First-principles data

Mg2 Pb3 S5 (space group R3̄m), uniaxial strain ε = -2% along [11̄00] by PBEsol0 → calculated electronic band gap 0.9 eV
LaAuZn2 (space group R3m) by hybrid DFT (HSE06) (remark: doubtful: it includes the strain energy of another functional's geometry) → E_form -0.5 eV/atom